1. PuB2C [R-3m, no. 166]: r²SCAN shear modulus 124 GPa, Young's modulus 296 GPa
2. W3CoB3 [Cmcm, no. 63]: r2SCAN, intrinsic part, bands filled at 300 K spin Hall conductivity in r2SCAN with the spin along its own flow 162 ħ/e S/cm, spin Hall conductivity in r2SCAN -883 ħ/e S/cm
3. Nb6RhAu [Pm-3, no. 200]: r²SCAN volume 17.4 Å³/atom
4. Ta10Al6B [P-31m, no. 162]: r²SCAN bulk modulus 190 GPa
5. NdRu3B2 [P6/mmm]: r²SCAN (remark: 4f moments left out) net moment 0.00 μB/atom
6. ScHf2N3 [P-3m1, no. 164]: derived from Eliashberg theory (on r2SCAN's linear response, with PBEsol's spin-orbit correction) thermodynamic critical field at 0 K 39 mT
7. Pt5B2 [C2/c], (20-1) surface: r²SCAN surface energy 1.47 J/m2
8. (100)-oriented PbNd2Si2Se8 surface [Cc, no. 9]: r2SCAN+rVV10 surface energy 0.38 J/m2